Computed values

non-crystalline InGaZnO₄, Zn atom (neighbours O at 1.91, 2.03, 2.03 and 2.10 Å; H at 1.78 Å; nearest metal Zn at 2.93 Å; 1.78 Å from the defect) at interstitial H (charge 0; as H on metal; nearest metals Zn at 1.8 Å, Zn at 2.7 Å, Ga at 3.0 Å, Ga at 3.3 Å and Ga at 3.3 Å); LAK on r²SCAN geometries (remark: a learned potential made the glass; this form is never the stable one in HSE06); net s spin on the atom (in its PAW sphere): -0.008 electrons; net p spin on the atom (in its PAW sphere): 0.009 electrons; net d spin on the atom (in its PAW sphere): 0.072 electrons